According to SevenNet-0 (machine-learned potential), LaFeSi (P4/nmm) (-1.5% uniaxial strain along [001]) has an average volume per atom of 19.9 Å³ per atom.
According to DFT (PBEsol), ordered Cd0.25Zn0.75S0.75Se0.25 (P3m1) (+3% biaxial strain in the (0001) plane) has an a of 4.026 angstrom, a unit cell dimension c of 12.65 angstrom, a D_calc of 4.522 g/cm³, a ⟨dNN⟩ of 2.384 angstrom, a d_min(S–first shell) of 2.322 angstrom and a longest center-to-vertex distance in the S coordination polyhedron of 2.526 angstrom.
At the DFT (PBE) level, PbF2 (Fm-3m) shows a lowest optical phonon frequency at Γ (imaginary shown as negative) of 98.56 cm⁻¹, an ε∞ (isotropic average) of 3.287, a static refractive index n(0) averaged over directions of 1.813 and a birefringence Δn (ne − no) of 0.000. As measured, it has an electronic permittivity of 2.9 (fluorite, approximate value) and a refractive index of 1.766 (at 589 nm, cation coordination 8, mean if anisotropic).
According to CHGNet 0.3.0 (machine-learned potential), Cu2InGaSe4 (I-4) has an average volume per atom of 24.0 Å³ per atom.
At the PET-OMat-S (machine-learned potential) level, Ru4Ge3C (R3) shows a lowest optical phonon frequency at Γ (imaginary shown as negative) of 98.49 cm⁻¹.
At the DFT (PBE) level, Na3H6AsO7 (R3) shows a D_calc of 2.599 g/cm³, a ⟨dNN⟩ of 1.451 angstrom, an a of 8.598 angstrom, a unit cell dimension c of 7.842 angstrom and a mean bond length between the As site and its 4 nearest neighbours of 1.734 angstrom.
At the DFT (PBEsol) level, Sc4N3F3 (C2) shows a harmonic average of the effective mass of holes over crystal directions of 2.497 m0.
According to HSE06@PBE, alpha-quartz silica (P3121) has a computed electronic band gap of 7.67 eV. Experiment gives SiO2 (P3121) a band gap of 9.0 eV (quartz, approximate).